We ran PET-OMAD-S (machine-learned potential) on Mg5Pt3 (No. 140) and found that its formation energy from the elements is -0.68 eV atom⁻¹.
When MoAl2 (Cmcm) is calculated with hybrid DFT (HSE06) (remark: doubtful: it includes the strain energy of another functional's geometry), the formation energy from the elements is -0.35 eV atom⁻¹.
We ran DFT (PBEsol) on Y2Hf2N3 (C2/m) and found that its formation energy from the elements is -1.64 eV atom⁻¹.
When AlO4Pt (No. 47) is calculated with DFT (r2SCAN), the formation energy from the elements is -1.58 eV atom⁻¹.
We ran DFT (r2SCAN) on PtRu4Sc5 (No. 123) and found that its formation energy from the elements is -0.78 eV atom⁻¹.
We ran rSCAN on Al2In2PSb3 (No. 35) and found that its formation energy from the elements is -0.29 eV atom⁻¹.
When Ag2Cu4As2Se3S5 (Cm) is calculated with DFT (PBEsol), the formation energy from the elements is -0.15 eV atom⁻¹.
We ran hybrid DFT (HSE06) on SnTe8Ti4 (No. 216) (remark: doubtful: it includes the strain energy of another functional's geometry) and found that its formation energy from the elements is -0.71 eV atom⁻¹.
When Hg2Te3Zn (No. 156) is calculated with hybrid DFT (HSE06) (remark: doubtful: it includes the strain energy of another functional's geometry), the formation energy from the elements is -0.37 eV atom⁻¹.
When Fe3NiPt2 (No. 123) is calculated with PET-OMat-S (machine-learned potential), the formation energy from the elements is -0.15 eV atom⁻¹.
We ran MACE-MPA-0 (machine-learned potential) on PdPt2Sb2 (No. 166) and found that its formation energy from the elements is -0.38 eV atom⁻¹.
When BiLaO2Te (No. 11) is calculated with SevenNet-0 (machine-learned potential), the formation energy from the elements is -1.98 eV atom⁻¹.